[r2SCAN] Y2ZnS in Cmcm: relative width of the superconducting gap distribution on the Fermi surface in r2SCAN, with any spin-orbit coupling correction = 71 %, clean-limit λ_L (r2SCAN, SOC-corrected where applicable) = 74 nm, ξ_0 (clean limit, r2SCAN + any SOC correction) = 357 nm, λ⟨ω²⟩ (r2SCAN, with any SOC correction) = 113 meV², ω_log (r2SCAN, with any SOC correction) = 12.2 meV
[r2SCAN] WRh in Pmma: heat of formation = -0.14 eV/atom
[r²SCAN+rVV10] BiIn2Te3 in P-3m1: hyperbolic bandwidth = 0.00 eV, chroma √(a*² + b*²) = 4, L* colour parameter = 86, a* (CIE 1976 L*a*b*) = 1, b* component in CIE L*a*b* color space = 4, minimum principal-axis plasma energy ħω_p,min = 4.22 eV
[r²SCAN+rVV10] 4H-NbSe₂: heat of formation = -1.01 eV/atom
[r²SCAN+rVV10] In1 Sb4 Te7 in P3̄m1: compression modulus = 34 GPa
[r²SCAN+rVV10] AgIn5S8 in F-43m: heat of formation = -0.73 eV/atom
[r2SCAN] trirutile Cr₂WO₆: theoretical smallest direct gap = 1.45 eV, theoretical band gap in the presence of spin-orbit coupling = 1.19 eV
[r2SCAN] Y2Ti3O9 in Pnma, (010) surface: VBM depth below vacuum = 5.77 eV
[r2SCAN] NbNiSi2 in Pnma: calculated density = 6.03 g/cm^3, energy relative to competing phases = 303 meV/atom, atomization energy per atom = 5.42 eV/atom, density of states at the Fermi level = 0.33 per eV per atom
[r2SCAN] As1 Cu1 Ge1 Hf1 in P4/nmm: cell volume per atom = 16.4 Å3/atom
[r²SCAN, of the electrons alone, at long wavelengths] Mg3 O8 V2 in Cmce: real part of the refractive index = 1.886, n_max − n_min = 0.027
[r2SCAN] dolomite-type BaTi(BO₃)₂ in R3̄, (101̄7) surface plane: surface energy = 0.68 J/m2